formula; symmetry; functional; TiO2–SiO2 mixing energy (I41/amd endmembers as reference) [meV atom⁻¹]
Ti3SiO8; C222; PET-MAD-S 1.6 (machine-learned potential); 31.14